- Si(001)/SiO₂/Al₂O₃ stack, O atom (bonded to 3 Al at 1.79 to 1.95 Å; 4.5 Å into the amorphous Al2O3 from the SiO2/Al2O3 interface nearest the channel's lower face) in a stack: HSE06 ΔSCF (remark: atoms' shifts narrowly missed their lab check; one small model of the interface; includes this model's interface dipole) core-level O 1s binding-energy shift (relative to the mean line inside the amorphous SiO2 on the channel's upper face) -0.45 eV